Relaxed structures from a DFT study of Mo on Si's site at the C core of the 90° Shockley partial in SiC (F-43m)

They can include metastable forms and reference structures, such as a clean host or a free molecule. Learned potentials proposed many of the starting structures, and made any amorphous part.

The defect in the dipole's cell (C288MoSi287, charge -2), relaxed in r2SCAN:
576
Lattice="15.0888 -15.1411 0.0158 16.9147 15.1411 -0.0209 0 0 12.3218" pbc="T T T"
Si 15.605 -7.255 0.005
C 15.645 -5.368 0.008
C 20.932 -5.38 0.014
Si 22.705 -4.783 0.029
Si 6.603 -4.694 0.004
Si 17.433 -4.73 0.008
C 22.767 -2.912 0.049
C 27.865 -2.947 0.003
C 12.196 -2.83 0.001
C 17.536 -2.846 0.012
Si 2.877 -2.194 0.003
Si 14.036 -2.204 0.006
Si 19.331 -2.207 0.01
C 2.617 -0.307 0.025
C 14.291 -0.321 0.008
C 19.543 -0.325 0.013
Si 16.089 0.318 0.002
Si 6.051 0.361 0.012
C 16.274 2.207 0.004
C 21.626 2.184 0.012
Si 18.074 2.841 0.005
Si 23.472 2.768 0.039
Si 12.827 2.887 0.002
C 18.152 4.735 0.002
C 23.531 4.699 0.019
C 12.87 4.752 0.005
Si 25.34 5.325 -0.01
Si 14.633 5.367 0.002
Si 19.946 5.361 0.004
C 9.342 7.235 -0.004
C 14.641 7.245 0
C 19.966 7.26 -0.003
Si 11.11 7.837 0.014
Si 16.404 7.883 -0.006
Si 21.755 7.893 -0.002
C 11.093 9.694 0.038
C 16.369 9.77 -0.013
C 21.732 9.795 -0.012
Si 12.839 10.338 -0.001
Si 18.13 10.409 -0.016
Si 10.915 0.49 0.14
Si 24.534 -2.348 0.167
C 25.077 -0.57 0.664
Si 8.816 0.499 1.165
C 26.605 -0.527 1.34
C 9.411 -2.736 1.447
C 13.044 -12.941 1.531
Si 14.805 -12.299 1.54
C 14.733 -10.409 1.542
C 20.029 -10.368 1.529
Si 11.121 -9.811 1.54
Si 16.501 -9.772 1.544
C 11.126 -7.892 1.54
C 16.49 -7.887 1.545
C 21.776 -7.885 1.54
Si 12.926 -7.258 1.544
Si 7.543 -7.231 1.549
Si 18.26 -7.248 1.545
C 12.966 -5.358 1.547
C 18.293 -5.369 1.549
C 7.55 -5.297 1.54
Si 9.369 -4.664 1.504
Si 14.772 -4.733 1.548
C 3.828 -2.81 1.547
Si 26.985 -2.355 1.549
Si 11.341 -2.157 1.527
C 22.131 -0.38 1.529
Si 18.71 0.316 1.542
Si 30.179 0.304 1.498
C 3.258 2.229 1.528
C 13.647 2.21 1.544
C 8.447 2.314 1.465
Si 26.248 2.716 1.525
Si 15.425 2.841 1.547
Si 4.98 2.904 1.514
Si 10.201 2.939 1.526
C 15.497 4.73 1.543
C 20.834 4.727 1.55
C 26.234 4.662 1.525
C 10.22 4.787 1.538
Si 6.696 5.401 1.508
Si 11.994 5.367 1.543
Si 17.276 5.365 1.542
C 17.293 7.258 1.536
C 22.662 7.262 1.541
Si 13.755 7.858 1.542
Si 19.072 7.893 1.535
C 13.726 9.73 1.541
C 19.044 9.79 1.528
Si 15.47 10.388 1.528
Si 20.823 10.434 1.527
C 15.384 12.272 1.514
Si 17.115 12.929 1.515
C 16.897 14.819 1.511
Si 23.549 -7.3 1.551
C 23.549 -5.457 1.562
Si 25.305 -4.864 1.618
Si 20.068 -4.748 1.551
C 20.148 -2.868 1.553
C 14.876 -2.843 1.554
Si 21.921 -2.267 1.564
Si 16.691 -2.204 1.551
Si 5.613 -2.144 1.563
C 5.338 -0.256 1.609
C 11.757 -0.305 1.592
C 16.902 -0.318 1.554
Si 3.481 0.344 1.557
Si 13.502 0.319 1.566
C 24.356 2.102 1.614
C 18.936 2.208 1.551
Si 20.764 2.824 1.554
Si 22.643 5.338 1.559
C 11.995 7.227 1.551
C 25.289 -3.035 1.704
Si 23.898 0.208 1.839
C 9.093 -0.28 2.893
Si 27.425 0.247 2.931
Si 8.604 -2.108 3.019
C 29.301 -0.345 3
C 27.238 2.153 3.038
Si 29.024 2.813 3.044
Si 7.577 2.945 3.014
C 7.579 4.798 3.042
Si 14.48 12.907 3.044
C 15.712 -12.928 3.08
Si 17.46 -12.286 3.087
C 12.046 -10.426 3.078
C 17.393 -10.403 3.084
Si 13.829 -9.785 3.081
Si 19.147 -9.759 3.08
C 8.439 -7.884 3.086
C 13.822 -7.891 3.083
C 19.132 -7.888 3.084
Si 15.606 -7.257 3.084
Si 20.896 -7.272 3.082
Si 10.235 -7.234 3.077
C 15.646 -5.369 3.087
C 20.907 -5.417 3.09
C 10.257 -5.306 3.067
Si 22.675 -4.847 3.093
Si 12.082 -4.709 3.086
Si 17.432 -4.733 3.088
Si 6.654 -4.637 3.087
C 22.681 -3.022 3.094
C 27.872 -2.929 3.09
C 12.165 -2.812 3.099
C 17.535 -2.849 3.09
C 6.648 -2.668 3.087
Si 2.872 -2.196 3.081
Si 14.025 -2.197 3.098
Si 19.325 -2.219 3.09
C 2.628 -0.306 3.082
C 14.287 -0.316 3.125
C 19.533 -0.331 3.084
Si 0.826 0.322 3.062
Si 10.868 0.341 3.094
Si 16.088 0.319 3.107
Si 21.331 0.271 3.053
C 11.014 2.231 3.062
C 16.276 2.209 3.09
C 21.644 2.164 3.105
C 5.82 2.351 3.066
Si 12.792 2.842 3.079
Si 18.074 2.845 3.089
C 12.85 4.721 3.082
C 18.154 4.74 3.084
C 23.539 4.684 3.112
Si 25.345 5.325 3.071
Si 9.344 5.392 3.074
Si 14.623 5.352 3.082
Si 19.949 5.368 3.085
C 9.342 7.243 3.083
C 14.636 7.232 3.08
C 19.974 7.274 3.077
Si 11.116 7.828 3.097
Si 16.401 7.877 3.076
Si 21.768 7.912 3.076
C 11.106 9.673 3.119
C 16.368 9.765 3.068
C 21.763 9.835 3.067
Si 12.841 10.339 3.084
Si 18.129 10.406 3.066
C 18.034 12.295 3.055
Si 24.368 -2.357 3.237
Si 6.015 0.501 3.212
Si 23.521 2.753 3.157
C 23.848 -0.523 3.705
Si 8.107 0.507 4.248
C 22.316 -0.497 4.432
C 26.773 -0.391 4.506
C 8.436 2.318 4.549
C 13.035 -12.943 4.609
Si 14.803 -12.303 4.619
C 14.732 -10.412 4.622
C 20.028 -10.363 4.63
Si 11.145 -9.784 4.619
Si 16.5 -9.774 4.624
C 11.139 -7.876 4.616
C 16.488 -7.888 4.625
C 21.779 -7.881 4.623
Si 12.934 -7.251 4.621
Si 18.259 -7.251 4.624
Si 23.55 -7.287 4.638
Si 7.542 -7.231 4.627
C 12.973 -5.356 4.622
C 18.291 -5.374 4.628
C 23.551 -5.433 4.645
C 7.55 -5.3 4.626
Si 20.065 -4.761 4.628
Si 9.367 -4.666 4.619
Si 14.778 -4.731 4.628
C 20.143 -2.889 4.631
C 3.81 -2.828 4.616
C 14.889 -2.846 4.631
C 9.404 -2.738 4.618
Si 21.917 -2.324 4.619
Si 26.978 -2.286 4.605
Si 16.703 -2.205 4.633
Si 5.578 -2.144 4.623
C 16.937 -0.32 4.638
Si 3.42 0.336 4.641
Si 18.74 0.317 4.628
Si 30.16 0.304 4.558
C 3.251 2.23 4.617
C 13.634 2.213 4.627
C 18.942 2.209 4.628
Si 15.42 2.841 4.627
Si 20.766 2.825 4.626
Si 26.336 2.802 4.611
Si 4.976 2.91 4.618
Si 10.195 2.893 4.6
C 15.493 4.729 4.624
C 20.834 4.729 4.625
C 26.277 4.71 4.606
C 10.216 4.759 4.61
Si 22.641 5.348 4.631
Si 6.698 5.4 4.594
Si 11.989 5.352 4.624
Si 17.273 5.364 4.622
C 11.997 7.211 4.629
C 17.291 7.256 4.617
C 22.661 7.267 4.617
Si 13.756 7.851 4.621
Si 19.069 7.89 4.615
C 13.731 9.722 4.616
C 19.04 9.784 4.607
Si 15.472 10.389 4.606
Si 20.817 10.426 4.605
C 15.386 12.278 4.59
Si 17.119 12.93 4.593
C 16.898 14.822 4.576
Si 25.314 -4.844 4.664
C 25.297 -2.994 4.701
Si 11.298 -2.159 4.654
C 5.165 -0.281 4.678
C 11.572 -0.275 4.699
Si 13.435 0.332 4.657
C 24.556 2.14 4.702
Si 25.023 0.248 4.875
C 7.825 -0.284 5.959
C 10.273 -5.33 6.147
C 27.87 -2.936 6.138
Si 8.324 -2.139 6.091
C 19.645 -0.333 6.126
C 29.373 -0.347 6.111
Si 21.52 0.269 6.086
Si 27.576 0.252 6.056
C 21.684 2.17 6.139
C 27.264 2.151 6.144
C 5.871 2.257 6.143
Si 29.038 2.824 6.141
Si 7.587 2.932 6.102
C 7.577 4.788 6.129
Si 25.349 5.333 6.15
Si 9.345 5.382 6.149
C 16.37 9.77 6.15
C 21.731 9.798 6.147
Si 12.841 10.337 6.148
Si 18.131 10.41 6.147
C 18.037 12.299 6.138
Si 14.485 12.9 6.126
C 15.705 -12.927 6.164
Si 17.454 -12.284 6.168
C 12.051 -10.418 6.161
C 17.393 -10.397 6.166
Si 13.832 -9.78 6.164
Si 19.146 -9.74 6.162
C 8.442 -7.879 6.167
C 13.823 -7.885 6.164
C 19.138 -7.867 6.165
Si 15.609 -7.253 6.167
Si 10.241 -7.242 6.158
Si 20.908 -7.249 6.164
C 15.65 -5.365 6.169
C 20.933 -5.378 6.171
Si 22.707 -4.782 6.186
Si 6.603 -4.693 6.165
Si 12.094 -4.718 6.162
Si 17.438 -4.73 6.17
C 22.767 -2.898 6.188
C 6.527 -2.801 6.162
C 12.199 -2.828 6.164
C 17.549 -2.843 6.173
Si 2.878 -2.194 6.165
Si 14.04 -2.202 6.17
Si 19.351 -2.215 6.169
C 2.618 -0.307 6.188
C 14.297 -0.319 6.173
Si 0.811 0.321 6.159
Si 16.099 0.32 6.169
Si 6.051 0.361 6.175
C 16.276 2.209 6.167
C 11.069 2.338 6.156
Si 18.077 2.841 6.166
Si 23.537 2.775 6.183
Si 12.825 2.887 6.165
C 18.151 4.735 6.163
C 23.544 4.698 6.164
C 12.869 4.752 6.167
Si 14.632 5.368 6.165
Si 19.946 5.359 6.162
C 9.342 7.236 6.16
C 14.641 7.244 6.163
C 19.965 7.26 6.156
Si 11.115 7.826 6.166
Si 16.404 7.884 6.157
Si 21.753 7.897 6.155
C 11.103 9.675 6.176
Si 24.546 -2.343 6.28
Si 10.914 0.491 6.303
C 25.091 -0.52 6.623
Si 8.815 0.5 7.327
C 26.604 -0.521 7.431
C 9.412 -2.734 7.608
C 8.447 2.315 7.627
C 13.044 -12.941 7.697
Si 14.805 -12.298 7.705
C 14.735 -10.408 7.704
C 20.029 -10.365 7.691
Si 11.126 -9.807 7.703
Si 16.503 -9.77 7.706
C 11.13 -7.889 7.701
C 16.493 -7.884 7.706
C 21.776 -7.879 7.702
Si 12.93 -7.255 7.706
Si 23.546 -7.291 7.715
Si 7.544 -7.228 7.709
Si 18.265 -7.243 7.707
C 12.97 -5.356 7.708
C 18.303 -5.363 7.71
C 23.547 -5.442 7.725
C 7.551 -5.294 7.701
Si 25.318 -4.89 7.744
Si 9.37 -4.662 7.666
Si 14.778 -4.73 7.71
Si 20.08 -4.736 7.714
C 20.177 -2.855 7.715
C 3.827 -2.81 7.71
C 14.888 -2.84 7.715
Si 26.99 -2.353 7.678
Si 11.342 -2.156 7.688
Si 16.71 -2.202 7.714
Si 21.959 -2.241 7.729
Si 5.612 -2.143 7.724
C 22.212 -0.353 7.698
C 16.95 -0.317 7.703
Si 3.48 0.345 7.72
Si 13.504 0.321 7.727
Si 18.785 0.311 7.691
Si 30.169 0.305 7.665
C 3.258 2.23 7.69
C 13.647 2.213 7.706
C 18.958 2.203 7.697
Si 26.26 2.726 7.69
Si 15.426 2.844 7.707
Si 20.786 2.809 7.699
Si 4.98 2.906 7.676
Si 10.2 2.94 7.687
C 15.497 4.731 7.705
C 20.842 4.72 7.696
C 26.241 4.668 7.684
C 10.22 4.788 7.7
Si 6.696 5.405 7.67
Si 11.993 5.368 7.705
Si 17.276 5.366 7.703
Si 22.645 5.351 7.702
C 11.994 7.228 7.712
C 17.293 7.258 7.698
C 22.663 7.269 7.693
Si 13.753 7.861 7.702
Si 19.072 7.893 7.696
C 13.722 9.735 7.697
C 19.044 9.79 7.69
Si 15.468 10.39 7.688
Si 20.823 10.434 7.688
C 15.379 12.274 7.672
Si 17.112 12.929 7.676
C 16.89 14.82 7.671
C 25.318 -3.078 7.776
C 5.337 -0.256 7.771
C 11.758 -0.303 7.754
Si 24 0.266 7.84
C 24.371 2.138 7.759
C 9.093 -0.28 9.054
Si 27.363 0.228 9.142
C 15.71 -12.927 9.243
Si 17.459 -12.284 9.249
C 12.04 -10.433 9.24
C 17.394 -10.4 9.245
Si 13.825 -9.788 9.243
Si 19.149 -9.753 9.242
C 8.441 -7.88 9.246
C 13.822 -7.892 9.244
C 19.138 -7.879 9.246
Si 15.608 -7.256 9.246
Si 20.903 -7.256 9.246
Si 10.236 -7.232 9.239
C 15.652 -5.367 9.248
C 10.259 -5.304 9.228
Si 12.084 -4.708 9.247
Si 6.655 -4.636 9.248
C 27.86 -2.926 9.24
C 6.647 -2.668 9.248
Si 2.868 -2.196 9.243
Si 8.604 -2.107 9.18
C 2.623 -0.306 9.243
C 19.587 -0.326 9.248
C 29.281 -0.346 9.158
Si 0.818 0.321 9.226
C 27.216 2.139 9.208
C 11.015 2.232 9.222
C 16.284 2.208 9.244
C 5.82 2.352 9.227
Si 12.792 2.845 9.24
Si 18.085 2.839 9.241
Si 29.009 2.801 9.212
Si 7.577 2.946 9.175
C 12.849 4.725 9.245
C 18.159 4.736 9.24
C 23.531 4.721 9.249
C 7.579 4.801 9.204
Si 25.344 5.33 9.232
Si 9.343 5.395 9.235
Si 14.622 5.354 9.243
Si 19.955 5.362 9.239
C 9.34 7.247 9.244
C 14.634 7.236 9.241
C 19.977 7.27 9.234
Si 16.399 7.879 9.237
Si 21.77 7.911 9.235
C 16.364 9.767 9.23
C 21.764 9.834 9.228
Si 12.835 10.345 9.241
Si 18.126 10.407 9.227
C 18.029 12.296 9.218
Si 14.467 12.912 9.204
C 20.921 -5.392 9.254
Si 22.686 -4.802 9.266
Si 17.441 -4.727 9.251
C 22.729 -2.948 9.273
C 12.168 -2.81 9.258
C 17.554 -2.844 9.253
Si 24.488 -2.436 9.305
Si 14.031 -2.195 9.256
Si 19.355 -2.207 9.26
C 24.512 -0.62 9.338
C 14.299 -0.315 9.277
Si 10.868 0.342 9.254
Si 16.107 0.318 9.255
Si 21.425 0.286 9.292
C 21.646 2.187 9.261
Si 23.484 2.81 9.287
Si 11.113 7.833 9.259
C 11.099 9.681 9.276
Si 6.015 0.502 9.373
Si 8.107 0.508 10.409
C 26.795 -0.444 10.735
Si 30.134 0.297 10.727
C 8.437 2.319 10.709
C 16.886 14.822 10.739
C 13.025 -12.947 10.773
Si 14.795 -12.306 10.781
C 14.729 -10.414 10.784
C 20.028 -10.362 10.79
Si 11.133 -9.793 10.781
Si 16.499 -9.773 10.785
C 11.136 -7.88 10.777
C 16.49 -7.887 10.787
C 21.779 -7.878 10.784
Si 12.931 -7.254 10.782
Si 23.549 -7.281 10.798
Si 7.543 -7.231 10.788
Si 18.262 -7.245 10.787
C 12.973 -5.358 10.782
C 18.298 -5.367 10.792
C 23.55 -5.427 10.809
C 7.551 -5.3 10.787
Si 25.312 -4.84 10.838
Si 9.367 -4.666 10.779
Si 14.778 -4.732 10.787
Si 20.076 -4.738 10.796
C 20.172 -2.866 10.803
C 3.81 -2.829 10.777
C 14.889 -2.846 10.789
C 9.404 -2.738 10.778
Si 26.991 -2.285 10.789
Si 11.299 -2.159 10.813
Si 16.704 -2.204 10.789
Si 21.96 -2.23 10.824
Si 5.578 -2.145 10.784
C 22.195 -0.391 10.832
C 5.164 -0.282 10.838
C 16.935 -0.32 10.79
Si 3.418 0.336 10.801
Si 13.439 0.332 10.811
Si 18.74 0.314 10.787
C 3.252 2.23 10.778
C 13.637 2.214 10.784
C 18.939 2.208 10.786
C 24.437 2.247 10.815
Si 15.425 2.839 10.783
Si 20.759 2.829 10.793
Si 26.285 2.768 10.768
Si 4.976 2.911 10.778
Si 10.195 2.895 10.76
C 15.495 4.728 10.783
C 20.833 4.732 10.786
C 26.264 4.7 10.768
C 10.216 4.76 10.77
Si 6.698 5.403 10.755
Si 11.988 5.358 10.786
Si 17.277 5.361 10.78
Si 22.639 5.351 10.792
C 11.993 7.221 10.795
C 17.292 7.254 10.776
C 22.662 7.269 10.78
Si 13.753 7.856 10.782
Si 19.071 7.888 10.775
C 13.723 9.728 10.778
C 19.04 9.782 10.766
Si 15.465 10.392 10.768
Si 20.817 10.424 10.766
C 15.374 12.28 10.753
Si 17.11 12.931 10.754
C 25.3 -2.991 10.877
C 11.575 -0.275 10.857
Mo 24.591 0.182 10.972
C 7.825 -0.285 12.119
Si 27.522 0.238 12.235
C 15.704 -12.929 12.323
Si 17.452 -12.285 12.328
C 12.043 -10.425 12.322
C 17.392 -10.398 12.326
Si 13.826 -9.785 12.324
Si 19.145 -9.74 12.323
C 8.439 -7.883 12.328
C 13.82 -7.889 12.325
C 19.137 -7.869 12.326
Si 10.237 -7.246 12.318
Si 20.907 -7.25 12.326
C 10.272 -5.332 12.308
Si 12.092 -4.72 12.322
C 6.527 -2.802 12.323
Si 8.324 -2.14 12.252
C 29.361 -0.346 12.292
Si 0.809 0.319 12.317
Si 21.382 0.282 12.304
C 27.233 2.144 12.304
C 5.872 2.256 12.303
C 11.071 2.337 12.316
Si 29.016 2.815 12.3
Si 7.587 2.932 12.262
C 7.578 4.788 12.289
Si 9.345 5.382 12.308
C 18.035 12.298 12.297
Si 14.475 12.905 12.298
